Simulation summary

InGaZnO4 with an amorphous structure, In atom (bonded to 6 O at 2.09 to 2.37 Å), defect-free, quenched sample 4 by r²SCAN with semicore states (remark: such values missed their lab check, which had only other elements; a learned potential made the glass) -> indium-115 quadrupolar coupling C_Q 243 MHz
amorphous In-Ga-Zn-O (In:Ga:Zn = 3:1:2), In atom (bonded to 7 O at 2.06 to 2.45 Å), defect-free, quenched sample 1 by r2SCAN (remark: such values missed their lab check, which had only other elements; a learned potential made the glass) -> indium-115 quadrupolar coupling C_Q -286 MHz, asymmetry parameter of the nuclear quadrupole interaction 0.10
amorphous In-Ga-Zn-O (In:Ga:Zn = 4:1:1), In atom (bonded to 5 O; 3.16 Å from the defect) at interstitial H (charge -1; as a hydroxyl; nearest metals Ga at 2.5 Å, Zn at 2.7 Å, In at 2.7 Å, Zn at 3.1 Å and In at 3.2 Å) by r2SCAN (remark: such values missed their lab check, which had only other elements; a learned potential made the glass; it may ionize in a larger cell; metals trap two of the electrons, and in HSE06 such forms are almost never as stable as charge +1) -> indium-115 quadrupolar coupling C_Q 85 MHz, asymmetry parameter of the nuclear quadrupole interaction 0.89
amorphous In-Ga-Zn-O (In:Ga:Zn = 2:1:1), In atom (bonded to 5 O; 2.43 Å from the defect) at interstitial H (charge +1; as a hydroxyl; nearest metals In at 2.4 Å, In at 2.5 Å, Ga at 2.6 Å, In at 2.8 Å and In at 3.0 Å) by HSE06 on r²SCAN geometries (remark: such values missed their lab check, which had only other elements; a learned potential made the glass) -> indium-115 quadrupolar coupling C_Q 240 MHz
amorphous In-Ga-Zn-O (In:Ga:Zn = 10:1:1), In atom (bonded to 6 O at 2.09 to 2.30 Å), defect-free, quenched sample 3 by r²SCAN with semicore states (remark: such values missed their lab check, which had only other elements; a learned potential made the glass) -> indium-115 quadrupolar coupling C_Q 204 MHz